Computed values

substitutional O at the Ru site 1.3 Å below the Al-terminated RuAl(100) surface, off-site relaxation of O / BEEF-vdW on rescaled rev-vdW-DF2 geometries (remark: the same calculation in rev-vdW-DF2 missed its lab check on pure metals) / substitution energy of O for Ru (O referenced to gas-phase H2O minus H2, Ru to solid Ru): -0.15 eV / segregation energy ΔE_seg referenced to a like site 4.3 Å beneath the surface (negative values favour this site): -2.54 eV
amorphous InGaZnO_x (In/Ga/Zn molar ratio 3/1/2), In atom (bonded to 5 O at 2.05 to 2.32 Å), pristine, quenched model 1 / HSE06 on r2SCAN geometries (remark: such values missed their lab check, which had only other elements; a learned potential made the glass) / C_Q(¹¹⁵In): -456 MHz
gaseous SnCl2(NHMe2)⁻, doublet, anion of: dichloro(dimethylamine)tin / ωB97X-D3(BJ) / Hirshfeld charge of the tin atom: -0.01 e / min. signed Hirshfeld charge on one Cl atom: -0.58 e / most positive chlorine Hirshfeld atomic charge: -0.46 e / Hirshfeld charge on the dimethylamine ligand: 0.04 e / Hirshfeld ρs(Sn): 0.85 / lowest Hirshfeld spin population on a single Cl atom: 0.03
C (Fd-3m), Au on C's site, neutral, 3 unpaired electrons / HSE06 (partly with r2SCAN force constants) + T-matrix and Boltzmann transport (remark: the same calculation in r2SCAN missed its lab check; leaves out scattering by the defect's spin or reorientation; from a small supercell, whose images affect the defect strongly) / lattice thermal conductivity at room temperature for a defect concentration of 1 × 10¹⁷ cm⁻³: 2580 W m-1 K-1 / phononic thermal conductivity at room temperature with 1 × 10¹⁸ defects per cubic centimeter: 2400 W m-1 K-1 / lattice thermal conductivity at room temperature for a defect concentration of 1 × 10¹⁹ cm⁻³: 1610 W m-1 K-1 / phononic thermal conductivity at room temperature with 1 × 10²⁰ defects per cubic centimeter: 493 W m-1 K-1